| formula | symmetry | system | functional | remark | result |
|---|---|---|---|---|---|
| amorphous indium gallium zinc oxide with an atomic ratio of In:Ga:Zn = 3:1:2 | - | O atom (bonded to 2 In and 1 Ga; 3.10 Å from the defect) at an O vacancy (charge 0; the missing O was bonded to 2 In and 1 Ga; nearest metals Ga at 1.5 Å, In at 1.8 Å, In at 2.5 Å, Ga at 3.4 Å and Zn at 3.5 Å) | HSE06 on r2SCAN geometries | such values missed their lab check; a learned potential made the glass | electric quadrupole coupling constant C_Q of the O-17 nucleus 5.27 MHz |
| CoSi2 | Fm-3m | free-standing 1.23 nm thick (111) film, 12 atomic layers, both faces Si-terminated and cut 0.77 Å above the next Co layer, with 8.2 F atoms/nm² adsorbed in an ordered layer on the top face, 300 K, current along [1-21] | r2SCAN | not checked against measurements | ballistic Landauer conductance per unit width at μ − EF = -0.2 eV 12.1 G₀/nm; ballistic Landauer conductance per unit width at μ − EF = -0.1 eV 12.1 G₀/nm; ballistic Landauer conductance per unit width at μ − EF = +0.1 eV 9.89 G₀/nm; ballistic Landauer conductance per unit width at μ − EF = +0.2 eV 8.70 G₀/nm |
| Cu(100), with half a layer of Cl in fourfold hollows (c(2×2)) | - | butanethiol adsorbed, 1.01 nm² cell | transition-state theory on optB88-vdW//r2SCAN+rVV10 | not checked against measurements | log10 k_des (k_des in s⁻¹) for desorption of the intact molecule at 150 °C 11.3; log10 k_des (k_des in s⁻¹) for desorption of the intact molecule at 250 °C 12.3; log10 k_des (k_des in s⁻¹) for desorption of the intact molecule at 350 °C 12.9 |
| substrate-free ZrO2 film with a thickness of 6 cation layers, cut parallel to the (101) plane of the polar Pca21 crystal | - | polar axis c, 1×2 cell, with 1 × (O²⁻ added on the positive face and O²⁻ taken off on the negative face) per 74 Å² cell | r2SCAN+rVV10 | not checked against measurements | mean d(M–O_2c) at the P⁻ surface 2.03 Å; mean atoms-in-molecules (AIM) charge per O atom bonded to 2 cations at the negative (P−) polar face -1.28 e; mean d(M–O_3c) at the P⁻ surface 2.14 Å; mean atoms-in-molecules (AIM) charge per O atom bonded to 3 cations at the negative (P−) polar face -1.32 e |